Simulation summary

- hexagonal GaN, Mo interstitial, charge +1, spin 1/2, about C3v symmetry, nucleus: Mo with 6 N at 2.25 to 2.36 Å and 6 Ga at 2.30 to 2.69 Å, part of the defect and with the most spin: PBEsol on HSE06 geometries (remark: not checked against measurements) quadrupole coupling eQVzz/h of ⁹⁵Mo -4.17 MHz